Computed values

DD-r2SCAN + one-dimensional multiphonon theory with HSE06 coupling run on silicon, boron-silicon pair (B_Si–Si_i), spin magnetic moments of 0 and 1 μB in charge states +1 and 0, respectively (remark: one charge is never the lowest (negative U); the carrier changes its orbital on the way; such values missed their lab check badly, and real capture can be far faster) finished: direct nonradiative multiphonon hole capture cross section at room temperature, initial charge state 0 = 2.8e-16 cm²
HSE06 run on 4H-silicon carbide, vanadium dopant on a silicon site paired with the hydrogen interstitial, hexagonal Si site, spin moment 2 μB in charge state 0 and 1 μB in charge state -1, metastable in charge state 0 (remark: a lower electronic state was found; one vibration describes it poorly; such barriers missed their lab check, and real ones can be far lower) finished: classical electron-capture energy barrier from the crossing of the configuration-coordinate curves, initial charge 0 = 0.12 eV, nonradiative electron capture barrier in the Marcus approximation, charge state 0 before capture = 0.03 eV
optB88-vdW on rev-vdW-DF2 geometries run on bare tetragonal SrTiO3(001), TiO2-ended, ordered monolayer of the thiol C8H18S (R-SH → RS* + H*, R = octyl, H* on a surface anion) (remark: not checked against measurements; a small difference, which magnifies errors; at one density or more, protons moved, so the layer isn't quite the equation's product) finished: energy change per molecule added on taking the packing density from 3.30 to 4.95 per nm² (negative if energy is released) = -2.0 eV
LAK on r2SCAN geometries run on amorphous oxide with a metal composition of In:Ga:Zn = 3:1:1, In atom (bonded to 5 O; 2.29 Å from the defect) at an O vacancy holding one H (charge +1; as H on metal; the missing O was bonded to 2 In and 2 Zn; nearest metals Zn at 1.5 Å, In at 2.2 Å, In at 2.3 Å, Zn at 2.3 Å and Zn at 3.4 Å) (remark: such values missed their lab check, which had only other elements; a learned potential made the glass) finished: ¹¹⁵In nuclear quadrupole coupling constant (C_Q) = 132 MHz
B3LYP-D4/C-PCM with no outer waters run on [Au(C10H13N2O8)(OH)]³⁻ in aqueous solution, linear, singlet, ligand bound by 1 carboxyl O, protonated at amine N; ligand, in any protonation state: ethylenediaminetetraacetate finished: d(O–H) of the most positively charged hydrogen = 0.969 Å, ZPE = 682.5 kJ/mol, coordination number of Au = 2
r2SCAN on HSE06 geometries run on beta-Ga2O3 (space group C2/m), C on O's site next to C on O's site, charge +1, spin 1/2, on the O site with 3 Ga at a mean 1.91 Å and the O site with 3 Ga at a mean 1.91 Å, about Ci symmetry, nucleus: O with 3 Ga at 1.83 to 1.92 Å, 2.9 Å from the atom with the most spin, mean of 2 alike finished: oxygen-17 quadrupole coupling constant (QCC) = 6.37 MHz, ∫(ρ↑ − ρ↓) dV over the atom's Voronoi cell = 0.012 electrons
PBEsol run on Ba4Zr3O10 in the Ruddlesden-Popper structure, (001) film at 0% biaxial strain, space group Cmce, the ideal Ruddlesden-Popper cell's axes a ≤ b, single domain at 0 K and fixed strain (remark: not checked against measurements; its symmetry isn't settled) finished: smallest principal component of the static permittivity tensor = 30.3, middle eigenvalue of ε_static = 48.3, ε_static (largest eigenvalue) = 58.5
r2SCAN+rVV10//rev-vdW-DF2 run on MeCpH* → (MeCp)* + H* on the (100) facet of iridium, MeCpH: 1-methylcyclopentadiene (remark: the same calculation in rev-vdW-DF2 missed its lab check) finished: activation energy (E_a) relative to the adsorbed reactant state = 0.27 eV, apparent activation energy relative to the gas-phase reactant = -3.23 eV